First-principles data

formula & symmetry & case & functional & result \\
\hline
CuAu-I-type platinum manganese(101) surface & - & MnPt termination above MnPt & DFT-r2SCAN & moment within spheres of topmost atoms (Mn) 4.21 μB \\
tetragonal Ba$_{2}$FeGe$_{2}$O$_{7}$(100) surface & P$\bar{4}$2$_{1}$m, #113 & Ba termination above O and GeO & r2SCAN+U & moment within spheres of topmost atoms (Fe) 3.27 μB \\
tetragonal Ti$_{2}$Cu$_{3}$(101) surface & P4/nmm, #129 & a half layer of Cu termination above TiCu & DFT-r2SCAN & moment within spheres of topmost atoms (Ti) 0.02 μB \\
delafossite AgFeO2 & R-3m & (01-12) surface, ending in O over AgFe & r2SCAN+U & moment within spheres of topmost atoms (Fe) 3.84 μB \\
tetragonal Cr$_{3}$B$_{2}$(201) surface & P4/mbm, #127 & B termination above Cr & DFT-r2SCAN & moment within spheres of topmost atoms (Cr) 1.85 μB \\
tetragonal uranium diarsenide(100) surface & P4/nmm, #129 & UAs$_{2}$ termination above UAs$_{2}$ & DFT-r2SCAN & moment within spheres of topmost atoms (U) 2.10 μB \\
triclinic MnMo$_{2}$F$_{12}$(011) surface & P$\bar{1}$, #2 & F termination above F and F & r2SCAN+U+rVV10 & moment within spheres of topmost atoms (Mo) 0.51 μB; moment within spheres of topmost atoms (Mn) 4.14 μB \\
rhombohedral Zn$_{2}$FeAl$_{3}$O$_{8}$(01$\bar{1}$2) surface & R$\bar{3}$m, #166 & a half layer of Al$_{2}$O$_{4}$ termination above Zn & r2SCAN+U & moment within spheres of topmost atoms (Fe) 3.88 μB \\
triclinic GeV$_{2}$O$_{6}$(001) surface & P$\bar{1}$, #2 & O termination above V & DFT-r2SCAN & moment within spheres of topmost atoms (V) 0.72 μB \\
tetragonal Sc$_{2}$IrO$_{6}$(001) surface & P4$_{2}$/mnm, #136 & Sc termination above 2 O & DFT-r2SCAN & moment within spheres of topmost atoms (Ir) 1.03 μB \\
tetragonal NiPt(001) surface & I4$_{1}$/amd, #141 & NiPt termination above NiPt & DFT-r2SCAN & moment within spheres of topmost atoms (Pt) 0.43 μB; moment within spheres of topmost atoms (Ni) 1.02 μB \\
LiCrP2O7 & P21 & (100) surface, ending in O over O & r2SCAN+U & moment within spheres of topmost atoms (Cr) 2.32 μB \\
orthorhombic Fe$_{2}$CoAl(112) surface & Immm, #71 & Fe$_{2}$CoAl termination above Fe$_{2}$CoAl & DFT-r2SCAN & moment within spheres of topmost atoms (Fe) 2.87 μB; moment within spheres of topmost atoms (Co) 1.67 μB \\
tetragonal strontium nickel tungstate(100) surface & I4/m, #87 & O termination above O & r2SCAN+U & moment within spheres of topmost atoms (Ni) 1.60 μB \\
NiSc7Cl12 & R-3 & (10-10) surface, ending in Cl over Cl, Cl, half a plane of Sc, ScCl, Cl, ScCl and NiSc & DFT-r2SCAN & moment within spheres of topmost atoms (Sc) 0.01 μB \\
monoclinic TaVO$_{4}$(001) surface & P2$_{1}$/c, #14 & 2 O termination above TaV & r2SCAN+U & moment within spheres of topmost atoms (V) 1.47 μB \\